Calculated properties

Hf₂ZrScSi₂Ge₂ (Pm)
functional: RPBE
remark: doubtful: it includes the strain energy of another functional's geometry
mixing enthalpy with respect to Pmn21 HfZrSiGe and Pmn21 HfScSiGe: 0.290 meV atom⁻¹

Hf4ZrSc3Si4Ge4 (Cm)
functional: RPBE
remark: doubtful: it includes the strain energy of another functional's geometry
mixing enthalpy with respect to Pmn21 HfZrSiGe and Pmn21 HfScSiGe: 0.266 meV atom⁻¹